MoVCrO7 (No. 2), point defect Sn_Cr, site fraction 1/4
functional: r²SCAN+rVV10
total magnetic moment per cell: 10 μB
largest single-site spin moment (m_max): 2.531 μB

GaHf2N (No. 194)
functional: r²SCAN+SOC
remark: doubtful: it includes the strain energy of another functional's geometry
formation energy from the elements: -1.22 eV atom⁻¹